| formula | space group | case | method | remark | CBM depth below vacuum [eV] |
|---|---|---|---|---|---|
| (11-20)-oriented Cs2KI3 surface | P-3m1, no. 164 | 5.2 Å slab | DFT (PBEsol) | - | 1.58 |
| (010)-oriented MnBiS2Cl surface | Pnma, no. 62 | 7.7 Å slab | DFT (LDA) | not the ground state | 4.29 |
| (110)-oriented RbCl2F surface | P4/mmm, no. 123 | 16.8 Å slab | vdW-DF3-opt1 | - | 3.83 |
| Ga8Te3Se5 | - | As substituting for Se (site 1 of 5) in a sheet, 10% As | hybrid DFT (HSE06) | doubtful | 5.25 |
| (100)-oriented RbNaS surface | P4/nmm, no. 129 | 7.0 Å slab | sX-LDA | - | 2.09 |
| (100)-oriented ordered Sn0.5Ge0.5Te surface | Fdd2, no. 43 | 15.1 Å slab | DFT (LDA) | - | 4.49 |
| (010)-oriented BeZnS2 surface | Pmn2_1, no. 31 | 7.2 Å slab | HSE12s | - | 2.55 |
| (110)-oriented CuBiSF2 surface | Cmcm, no. 63 | 11.0 Å slab | hybrid DFT (HSE06) | - | 3.01 |
| (11-20)-oriented wurtzite indium bismuthide surface | - | 4.7 Å slab | DFT (r2SCAN) | - | 3.38 |
| (001)-oriented Na3Ca2BiO6 surface | Fddd, no. 70 | 10.0 Å slab | LAK | - | 2.29 |
| Sb2SSeTe | - | neutral vacant Se site (Vac_Se) in a sheet, supercell size: 20 atoms | DFT (LDA) | - | 4.55 |
| LaAsS | Pnma | (010) surface, 7.9 Å film | DFT (PBEsol) | - | 4.23 |
| BeGeN2 | I-42d | (110) surface, 4.4 Å film | DFT (LDA) | - | 4.80 |
| Ga3AlAs2Sb2 | Cm | (010) surface, 8.4 Å film | DFT (PBEsol) | - | 4.06 |
| (11-20)-oriented HgAsP surface | P3m1, no. 156 | 5.2 Å slab | HISS | - | 3.66 |
| HgGa2Se2 | - | (010)-cut slab, ~9 Å thick ({11-20} of the parent hexagonal lattice) | TASK | - | 3.55 |
| MnS6F2 | C2/m, no. 12 | two-dimensional crystal, 2L | DFT (LDA) | not the ground state | 4.38 |
| (100)-oriented Ag3PTe4 surface | Pmn2_1, no. 31 | 17.3 Å slab | DFT (LDA) | - | 4.26 |
| stibnite Sb2S3 | Pnma | sheet, 1 layer | r2SCAN+rVV10 | - | 4.08 |
| (001)-oriented dicalcium silicate surface | C2/c, no. 15 | 11.9 Å slab | DFT (PBEsol) | - | 2.49 |
| (11-20)-oriented AgAuAl2O4 surface | P-6m2, no. 187 | 5.8 Å slab | mBEEF | - | 3.85 |
| 4H-cadmium bromide | - | two-dimensional crystal, 4L | DFT (LDA) | - | 4.65 |
| SrCaI4 | P2/m | sheet, 1 layer | HSE06+D3 | - | 2.39 |
| (11-20)-oriented SrPtTeO6 surface | P312, no. 149 | 10.5 Å slab | HISS | - | 4.50 |
| (11-20)-oriented ordered Mg0.5Cd0.5Se surface | R-3m, no. 166 | 7.9 Å slab | DFT (PBEsol) | - | 4.50 |
| (010)-oriented ordered In0.25Al0.75Sb surface | Cm, no. 8 | 8.9 Å slab | hybrid DFT (HSE06) | - | 3.86 |
| ScIn3S6 | P21/m | (010) surface, 3.8 Å film | DFT (r2SCAN) | - | 4.72 |
| (010)-oriented Ca2ZnNAs surface | P2_1/m, no. 11 | 5.7 Å slab | DFT (PBEsol) | - | 2.93 |
| Bi2Sb4S4Te5 | Cm | sheet, 1 layer | r2SCAN+D3(BJ) | - | 4.55 |
| (001)-oriented zinc tantalate surface | P4_2/mnm, no. 136 | 9.2 Å slab | AM05 | - | 4.71 |
| (110)-oriented aluminum vanadate surface | Cmcm, no. 63 | 9.1 Å slab | r2SCAN-L | - | 6.44 |
| (001)-oriented RhNbO4 surface | P2/c, no. 13 | 5.1 Å slab | HISS | - | 4.57 |